B₄InSb₅ [Cm, #8], neutral lithium interstitial, 30-atom host supercell, chemical potentials taken from the elemental phases / r2SCAN+SOC (remark: doubtful: it includes the strain energy of another functional's geometry) / defect formation enthalpy ΔH_f: 0.54 eV
Ta-W-Mo compound TaW₂Mo₃ [P4/mmm, #123], neutral tungsten vacancy, 24-atom host supercell, chemical potentials taken from the elemental phases / rev-vdW-DF2 (remark: doubtful: it includes the strain energy of another functional's geometry) / defect formation enthalpy ΔH_f: 4.08 eV